Formula  Theory  Remark  Result
P63/mmc NiSb(10-10) on Pnma Sb2S3(101)  r2SCAN+rVV10 with HSE06 band edges  this method failed a lab check: a barrier's change between two metals on one substrate  Schottky barrier to the conduction band 0.44 eV; Schottky barrier to the valence band 1.34 eV
amorphous Ga0.5Si0.5O1.27N0.32 on a 4H-SiC substrate  r2SCAN with hybrid band edges  a learned potential made the glass  valence-band edge of 4H-SiC above that of Ga0.5Si0.5O1.27N0.32 2.02 eV